compound, theory, remark, static relative permittivity ε_r
amorphous Al2O3/ZrO2-doped HfO2 (13.6 mol% Al2O3 and 6.8 mol% ZrO2), r2SCAN meta-GGA, a learned potential made the glass, 17.7
"a-Al2O3-TiO2-SrO (34.2 mol% Al2O3 and 14.8 mol% SrO, balance TiO2)", r2SCAN meta-GGA, a learned potential made the glass, 13.4
"a-ZnO-SiO2-In2O3-MgO (20.9 mol% SiO2, 18.7 mol% MgO and 9.9 mol% In2O3, balance ZnO)", r2SCAN meta-GGA, a learned potential made the glass, 10.5
amorphous Zn46In31Si14Al9 oxide, r2SCAN meta-GGA, a learned potential made the glass, 12.1
"a-ZrO2-MgO-La2O3-HfO2 (29.5 mol% MgO, 17 mol% HfO2 and 13.6 mol% La2O3, balance ZrO2)", r2SCAN meta-GGA, a learned potential made the glass, 19.0
"a-SiO2-CaO-B2O3-TiO2 (18.3 mol% CaO, 12.9 mol% TiO2 and 7.5 mol% B2O3, balance SiO2)", r2SCAN meta-GGA, a learned potential made the glass, 6.70
"a-HfO2-SiO2-ZrO2 (40 mol% SiO2 and 9 mol% ZrO2, balance HfO2)", r2SCAN meta-GGA, a learned potential made the glass, 11.9
amorphous Sb43Se51S6, r2SCAN meta-GGA, a learned potential made the glass, 26.5
"a-HfO2-Al2O3-ZrO2 (37.1 mol% ZrO2 and 19.8 mol% Al2O3, balance HfO2)", r2SCAN meta-GGA, a learned potential made the glass, 17.8
a-As41Te26Se20S13, r2SCAN meta-GGA, a learned potential made the glass, 15.6
"a-ZrO2-HfO2-Nb2O5-Y2O3 (32.1 mol% HfO2, 14.2 mol% Nb2O5 and 9.3 mol% Y2O3, balance ZrO2)", r2SCAN meta-GGA, a learned potential made the glass, 22.6
"a-SiO2-MgO-GeO2 (20 mol% MgO and 14 mol% GeO2, balance SiO2)", r2SCAN meta-GGA, a learned potential made the glass, 4.86
amorphous Nb2O5/Ta2O5-doped ZrO2 (7.3 mol% Nb2O5 and 5.1 mol% Ta2O5), r2SCAN meta-GGA, a learned potential made the glass, 22.9
amorphous Hf85Nb10Al5 oxide, r2SCAN meta-GGA, a learned potential made the glass, 17.6
"a-Ta2O5-Sc2O3 (35 mol% Sc2O3, balance Ta2O5)", r2SCAN meta-GGA, a learned potential made the glass, 20.0
a-Se57Te20Sb17As6, r2SCAN meta-GGA, a learned potential made the glass, 20.8
a-Si0.83Zr0.17O0.27N1.15, r2SCAN meta-GGA, a learned potential made the glass, 9.98
"a-La2O3-Nb2O5 (38 mol% Nb2O5, balance La2O3)", r2SCAN meta-GGA, a learned potential made the glass, 23.2
a-Ti0.89Si0.11O2, r2SCAN meta-GGA, a learned potential made the glass, 26.3
amorphous B68Si32 at 2.172 g/cm³, r2SCAN meta-GGA, a learned potential made the glass, 19.0
"a-In2O3-ZnO-SnO2-Ga2O3 (30.6 mol% In2O3, 18.1 mol% SnO2 and 8.3 mol% Ga2O3, balance ZnO)", r2SCAN meta-GGA, a learned potential made the glass, 14.5
a-In0.41Sn0.36Ga0.23O1.68, r2SCAN meta-GGA, a learned potential made the glass, 14.8
amorphous Al53Nb47 oxide, r2SCAN meta-GGA, a learned potential made the glass, 15.3
a-Al0.49La0.29Hf0.13Si0.09O1.45N0.11, r2SCAN meta-GGA, a learned potential made the glass, 14.4